First-principles data

- nickel silicide NiSi2 [Fm-3m], Ge incorporated on the Si sublattice: DFT (r2SCAN) (remark: not checked against measurements; the real crystal may never be dilute in its defects) formation energy relative to the most stable Ge site in the extreme Ni-rich limit, where a native defect has zero formation energy 0.00 eV, formation energy relative to the most stable Ge site in the extreme Si-rich limit, where a native defect has zero formation energy 0.00 eV, defect formation energy relative to the lowest-energy Ge site, with chemical potentials halfway between their extremes 0.00 eV
- TaSi2 [P6222], Ge on Si's site: RPBE (remark: not checked against measurements) formation energy relative to the most stable Ge site in the extreme Ta-rich limit, where a native defect has zero formation energy 0.00 eV, formation energy relative to the most stable Ge site in the extreme Si-rich limit, where a native defect has zero formation energy 0.00 eV, defect formation energy relative to the lowest-energy Ge site, with chemical potentials halfway between their extremes 0.00 eV
- niobium silicide NbSi2 [P6_222], Ge incorporated on the Si sublattice: DFT (r2SCAN) (remark: not checked against measurements) formation energy relative to the most stable Ge site in the extreme Nb-rich limit, where a native defect has zero formation energy 0.00 eV, formation energy relative to the most stable Ge site in the extreme Si-rich limit, where a native defect has zero formation energy 0.00 eV, defect formation energy relative to the lowest-energy Ge site, with chemical potentials halfway between their extremes 0.00 eV
- molybdenum silicide Mo3Si [Pm-3n], Ge incorporated on the Si sublattice: DFT (r2SCAN) (remark: not checked against measurements) formation energy relative to the most stable Ge site in the extreme Mo-rich limit, where a native defect has zero formation energy 0.00 eV, formation energy relative to the most stable Ge site in the extreme Si-rich limit, where a native defect has zero formation energy 0.00 eV, defect formation energy relative to the lowest-energy Ge site, with chemical potentials halfway between their extremes 0.00 eV
- NiAl [Pm-3m], Ge on Al's site: RPBE (remark: not checked against measurements) formation energy relative to the most stable Ge site in the extreme Ni-rich limit, where a native defect has zero formation energy 0.00 eV, formation energy relative to the most stable Ge site in the extreme Al-rich limit, where a native defect has zero formation energy 0.00 eV, defect formation energy relative to the lowest-energy Ge site, with chemical potentials halfway between their extremes 0.00 eV
- cobalt silicide CoSi [P2_13], Ge incorporated on the Si sublattice: RPBE (remark: not checked against measurements) formation energy relative to the most stable Ge site in the extreme Co-rich limit, where a native defect has zero formation energy 0.00 eV, formation energy relative to the most stable Ge site in the extreme Si-rich limit, where a native defect has zero formation energy 0.00 eV, defect formation energy relative to the lowest-energy Ge site, with chemical potentials halfway between their extremes 0.00 eV
- tungsten silicide WSi2 [I4/mmm], Ge incorporated on the W sublattice: DFT (r2SCAN) (remark: not checked against measurements) formation energy relative to the most stable Ge site in the extreme W-rich limit, where a native defect has zero formation energy 9.05 eV, formation energy relative to the most stable Ge site in the extreme Si-rich limit, where a native defect has zero formation energy 0.79 eV, defect formation energy relative to the lowest-energy Ge site, with chemical potentials halfway between their extremes 4.92 eV
- Ni2Si [Pnma], Ge on Si's site: DFT (r2SCAN) (remark: not checked against measurements) formation energy relative to the most stable Ge site in the extreme Ni-rich limit, where a native defect has zero formation energy 0.00 eV, formation energy relative to the most stable Ge site in the extreme Si-rich limit, where a native defect has zero formation energy 0.00 eV, defect formation energy relative to the lowest-energy Ge site, with chemical potentials halfway between their extremes 0.00 eV
- zirconium silicide ZrSi2 [Cmcm], Ge incorporated on the Si sublattice, Si site, Wyckoff 4c, nearest neighbor Si, dNN = 2.60 Å: RPBE (remark: not checked against measurements) formation energy relative to the most stable Ge site in the extreme Zr-rich limit, where a native defect has zero formation energy 0.00 eV, formation energy relative to the most stable Ge site in the extreme Si-rich limit, where a native defect has zero formation energy 0.00 eV, defect formation energy relative to the lowest-energy Ge site, with chemical potentials halfway between their extremes 0.00 eV